First-principles data

## Mg10Ag12CdPb in C2/m
HSE06 results
ΔE_f: -0.20 eV atom⁻¹

## Mg5Zn in P-6m2
LDA results
remark: doubtful: it includes the strain energy of another functional's geometry
ΔE_f: 0.04 eV atom⁻¹

## CrIr3 in P63/mmc
SCAN+rVV10 results
ΔE_f: -0.27 eV atom⁻¹

## NiCu2Al2 in Cm
PBEsol results
ΔE_f: -0.33 eV atom⁻¹

## CoNi5 in P4/mmm
PBEsol results
ΔE_f: 0.00 eV atom⁻¹

## V2B3 in Cmcm
PET-MAD-S 1.6 (machine-learned potential) results
ΔE_f: -0.87 eV atom⁻¹
measured: formation enthalpy -82.5 kcal/mol (298 K)

## Hg4PoTe3 in Pm-3m
r2SCAN results
ΔE_f: -0.04 eV atom⁻¹

## Zr2Ir2SiGe in Pmn21
rev-vdW-DF2 results
ΔE_f: -1.01 eV atom⁻¹

## Si2GeSn in P2/m
PBEsol results
ΔE_f: 0.12 eV atom⁻¹

## Ti8Pd2CoCu in C2/m
PBEsol results
remark: doubtful: it relaxed to a cell whose proportions differ from the given one's by over 8%
ΔE_f: -0.31 eV atom⁻¹

## Y5ZrSb6 in C2/m
r²SCAN+SOC results
remark: doubtful: it includes the strain energy of another functional's geometry
ΔE_f: -1.30 eV atom⁻¹

## InGaS2 in Cm
rev-vdW-DF2 results
remark: doubtful: it relaxed to a cell whose proportions differ from the given one's by over 8%
ΔE_f: -0.63 eV atom⁻¹

## CrSi2 in Fddd
PET-OMat-S (machine-learned potential) results
ΔE_f: -0.32 eV atom⁻¹
measured: CrSi2 (C40, P6222): formation enthalpy -100.4 kJ/mol (298 K)

## NiAg5Au2In16 in I222
HSE06 results
ΔE_f: -0.10 eV atom⁻¹

## IrCoNi2Al4 in I4mm
HSE06 results
remark: doubtful: it includes the strain energy of another functional's geometry
ΔE_f: -0.72 eV atom⁻¹

## CaZnAs in C2/m
HSE06 results
ΔE_f: -0.85 eV atom⁻¹

## Zn3Hg5Se4Te4 in Cm
MS1 results
remark: doubtful: it includes the strain energy of another functional's geometry
ΔE_f: -0.31 eV atom⁻¹

## K2B4BiPO12 in P-1
PBEsol results
ΔE_f: -2.06 eV atom⁻¹

## K4AuCuAs2 in C2/m
MS1 results
ΔE_f: -0.47 eV atom⁻¹

## ScZnIn in P63mc
optB86b-vdW results
remark: doubtful: it includes the strain energy of another functional's geometry
ΔE_f: -0.41 eV atom⁻¹

## InAl5PAs5 in Cm
WC results
ΔE_f: -0.44 eV atom⁻¹

## Ta2MoSi2C5 in P3m1
LDA results
remark: doubtful: it includes the strain energy of another functional's geometry
ΔE_f: 0.19 eV atom⁻¹

## Rh8Pt in I4/mmm
r²SCAN+SOC results
remark: doubtful: it includes the strain energy of another functional's geometry
ΔE_f: -0.01 eV atom⁻¹

## Sc2CF2 in P-3m1
vdW-DF3-opt1 results
ΔE_f: -2.61 eV atom⁻¹